Simulation summary

Task: estimate the PBE0-D3(BJ) result for the gas-phase reaction AlHBr2 → AlHBr + Br (remark: not checked against measurements).
Answer: bond dissociation energy at 298 K (as an enthalpy) 409.7 kJ/mol and entropy of reaction at 298 K and 1 bar 134 J/(mol K)

Task: estimate the DFT-HSE06 result for interstitial Cr (Crᵢ) in diamond cubic elemental silicon (No. 227) (charge +1, spin 5/2, about Td symmetry, nucleus: Cr with 10 Si at 2.47 to 2.76 Å, part of the defect and with the most spin) (remark: transition-metal guests' couplings missed their lab check; the orbital term is left out, and may be large).
Answer: ⁵³Cr isotropic HFCC a_iso 17.8 MHz and b(⁵³Cr) (hyperfine convention A∥ = a_iso + 2b) 0.00 MHz

Q: What does r2SCAN+rVV10 give for SrO-terminated tetragonal SrTiO₃(001), hydroxylated with 3.3 two-Sr-bridging OH and 3.3 lattice OH per nm², with SiCl₄ adsorbed (coverage 0.83 per nm², reacted: split into SiCl3 (on O and Sr) and Cl (on Sr), 1 Si-Cl bond opened) (remark: not checked against measurements; the real surface's reconstruction is left out; the surface is metastable, as it has a lower form; other products may be lower)?
A: The E_ads for reactive adsorption from the gas phase (negative if exothermic) is -3.23 eV.

Task: estimate the HSE06 on r2SCAN geometries result for an added Al atom in a-LaAlO₃ (mean over the most stable site of each cell) (remark: not checked against measurements; a learned potential made the glass; a charge between them is left out, as it didn't stay on the guest).
Answer: charge-state transition level (+/3+) referenced to the VBM 4.25 eV

Q: What does r2SCAN+rVV10 give for the removal of one surface atom as H2O(g) on fluorinated wurtzite ZnO(0001), with 5.6 bridging F per nm², after adsorbing 1.8 HF per nm² (1.08 nm² cell) (remark: not checked against measurements; a rebuilt layer, which a real surface needn't reach; an upper bound; the polar slab has an unscreened field)?
A: The ΔE_rem (minimum over sites found, any ligands supplied by the surface) is 2.21 eV.

Q: What does ωB97M-V//ωB97X-D3(BJ) give for gaseous PCl4 (name: phosphorus tetrachloride) (remark: not checked against measurements)?
A: The IP_vert is 8.76 eV, the first adiabatic ionization energy is 6.85 eV, the vertical electron affinity is 2.42 eV, the EA_ad is 3.72 eV and the E(neutral) − E(anion) at the anion's equilibrium geometry is 4.58 eV.

Task: estimate the r2SCAN+rVV10 result for the reaction O-H* + GaEt3 → O-GaEt2* + C2H6 (first ligand exchange) on rutile SnO₂(110), hydroxylated with 4.7 terminal OH/nm² and 4.7 bridging OH/nm² (1.29 nm² supercell) (remark: not checked against measurements; sensitive to the slab's thickness).
Answer: pre-reaction adsorption energy, negative when bound -1.04 eV

Q: What does DFT-r2SCAN give for zinc blende Zn0.67Mg0.33O with Y on 8.33% of the cation sites and compensating vacancies on 4.17% of the cation sites (stress-free, one quasi-random Zn26Mg16Y4O48 cell) (remark: not checked against measurements)?
A: The relative energy with respect to the wurtzite phase is 29.0 meV per formula unit.

Task: estimate the rev-vdW-DF2 result for WCl₅ (tungsten(V) chloride) (No. 12) (remark: open d shells are described poorly without a U).
Answer: ω_max (no LO–TO splitting) 391 cm-1, zero-point energy 0.033 eV atom⁻¹ and S_vib at 298 K per mole of formula units 216.4 J/(mol K)

Q: What does HSE06 + Boltzmann transport with a constant mean free path give for BaPd₂P₂ (No. 123) (after r2SCAN structural relaxation) (remark: the same calculation in r2SCAN missed its lab check; so anisotropic that a polycrystal's value can lie far from the mean)?
A: The ordinary low-field Hall coefficient RH for B ∥ a at 295 K (negative for electrons) is 3.04 ×10⁻¹⁰ m³/C, the low-field ordinary RH (295 K, H ∥ c) is -1.37 ×10⁻¹⁰ m³/C and the direction-averaged ordinary low-field Hall coefficient RH at 295 K (negative for electrons) is 1.57 ×10⁻¹⁰ m³/C.

Q: What does harmonic transition-state theory on r2SCAN+rVV10//rev-vdW-DF2 give for the reaction TiH(CH3)Cl2* → Ti(CH3)Cl2* + H* on Al-terminated Al3Ti(110) (remark: the same calculation in rev-vdW-DF2 missed its lab check on barriers; may include the slab's own magnetism)?
A: The lg(k_rev/s⁻¹) at 300 °C, site-normalised, unit coverages is 8.8.

Task: estimate the LAK on r2SCAN geometries result for an O atom (bonded to 2 In and 1 Zn; 3.24 Å from the defect) at interstitial H (charge -1; as H on metal; nearest metals Zn at 1.6 Å, Zn at 2.0 Å, Ga at 2.5 Å, In at 3.2 Å and In at 3.2 Å) in amorphous In-Ga-Zn oxide (In:Ga:Zn = 4:2:3) (remark: such values missed their lab check; a learned potential made the glass; usually not the lowest form at this charge).
Answer: ¹⁷O quadrupole coupling C_Q (eQV_zz/h) 5.26 MHz

Q: What does r2SCAN+rVV10 give for the reaction ZrH3* + F* → Zr vacancy + ZrH3F(g) at a top Zr atom (originally bonded to 6 F) on β-ZrF4(100) (1.54 nm² cell) (remark: not checked against measurements)?
A: The E_des(etch product) is 3.77 eV.

Task: estimate the DFT-r2SCAN result for a Li–Sn defect pair (Liᵢ–Sn_Si) in α-quartz silicon dioxide (charge +1, atom: Li with 4 O at 1.96 to 1.97 Å and 1 Si at 2.57 Å, part of the defect).
Answer: ground-state partial charge on lithium from Bader analysis 0.86 e

Task: estimate the DFT-PBEsol result for polar orthorhombic (Pca21) ZrO2 with Be on 6.25% of the cation sites and compensating vacancies on 3.12% of the O sites (stress-free, one quasi-random Zr30Be2O62 cell) (remark: not checked against measurements).
Answer: orientationally averaged ε∞ 5.29

Q: What does scalar-relativistic MP2 give for a neutral Al atom interacting with a neutral Tc atom in vacuum (unrestricted formalism, lowest electronic state obtained) (remark: less sure, as one determinant describes the pair poorly; unlike r2SCAN's)?
A: The excess of α over β electrons at an interatomic distance of 1.5 Å is 2.

Task: estimate the scalar-relativistic ωB97M-V result for a neutral Sc atom interacting with a neutral Hf atom in vacuum (lowest electronic state found, relative to the separated-atom limit) (remark: not checked against measurements; lacks spin-orbit coupling, which matters here).
Answer: pair interaction energy at an interatomic distance of 1 Å 136.4 eV, pair interaction energy at an interatomic distance of 1.1 Å 86.74 eV, pair interaction energy at an interatomic distance of 1.2 Å 56.07 eV, pair interaction energy at an interatomic distance of 1.3 Å 36.10 eV, pair interaction energy at an interatomic distance of 1.4 Å 23.10 eV and pair interaction energy at an interatomic distance of 1.5 Å 14.43 eV

Q: What does rev-vdW-DF2 give for N(CH₃)₃ loss from surface-bound Al(N(CH₃)₃), with both fragments remaining adsorbed, on Al/Ir-terminated IrAl(110)?
A: The r(Al···N) of the scissile bond in the transition structure is 3.55 Å, the transition-state imaginary-mode wavenumber with immobile slab atoms, sign dropped is 61 cm-1, the q_ads(TS), net Bader charge is 1.15 e and the zero-point energy correction to the forward activation energy is -0.07 eV.

Task: estimate the ωB97M-V//ωB97X-D3(BJ) result for the protonolysis reaction NbF₅ + (CH₃)₃CNH₂ → Nb((CH₃)₃CNH)F₄ + HF in the gas phase.
Answer: quantum tunnelling correction factor at 100 °C from the Eckart model for the highest transition state 1, quantum tunnelling correction factor at 200 °C from the Eckart model for the highest transition state 1, quantum tunnelling correction factor at 300 °C from the Eckart model for the highest transition state 1 and quantum tunnelling correction factor at 400 °C from the Eckart model for the highest transition state 1

Q: What does scalar-relativistic r2SCAN give for an isolated pair of neutral Nb and I atoms (lowest electronic state found, the interaction energy over the bare nuclei's repulsion) (remark: not checked against measurements)?
A: The φ(r = 1.4 Å) is 0.00254, the φ(r = 1.5 Å) is 0.00181, the φ(r = 1.6 Å) is 0.00126, the φ(r = 1.8 Å) is 0.000538, the φ(r = 2 Å) is 0.000122 and the φ(r = 2.2 Å) is -0.000108.

Q: What does rev-vdW-DF2 give for MoF3 adsorbed on Si-terminated hexagonal MoSi2(10-11) (remark: the surface itself rearranges; a bond is so stretched that an adsorbate may be little more than its pieces; some starts fell apart, so it may be short-lived)?
A: The ΔE_ZPE upon adsorption is 0.03 eV, the Bader net charge Q_ads is -1.50 e, the ΔΦ_ads at an area of 1.07 nm² per adsorbate is 0.50 eV and the highest harmonic vibrational frequency of the adsorbate is 599 cm-1.

Q: What does CCSD(T)//ωB97X-D3(BJ) give for gaseous AlH2(nPr) (name: dihydrido(propyl)aluminium) (remark: not checked against measurements)?
A: The EA_ad is 0.27 eV and the E(neutral) − E(anion) at the anion's equilibrium geometry is 0.90 eV.

Task: estimate the DFT-HSE06 result for an O–C defect pair (Oᵢ–C_Si) in beta-trisilicon tetranitride (charge -1, spin 1/2, about C1 symmetry, nucleus: Si with 4 N at 1.71 to 1.74 Å, 1.71 Å from the atom with the most spin) (remark: this charge is never the stable one).
Answer: net unpaired spin inside the atomic Voronoi polyhedron 0.013 electrons, s-orbital spin population in the atom's PAW sphere -0.004 electrons, p-orbital spin population in the atom's PAW sphere -0.005 electrons and d contribution to the site's PAW-sphere spin magnetisation 0.011 electrons

Q: What does DFT-PBEsol give for the Zr adatom on Si/Zr-terminated CrB-type ZrSi(111) (ideal cut, lowest-energy termination) (remark: the same calculation in r2SCAN missed its lab check on pure metals' adatoms; uses lower magnetic states in which it wasn't relaxed; the path runs obliquely to this direction)?
A: The energy barrier to migration parallel to [11̄0] is 0.93 eV, the E_f + Em, diffusion ∥ [11̄0], stoichiometric, 300 °C is 3.59 eV, the Em (⊥ [11̄0]) is 0.93 eV and the total activation energy of diffusion (E_form + E_mig), direction perpendicular to [11̄0], stoichiometric crystal at 300 °C is 3.59 eV.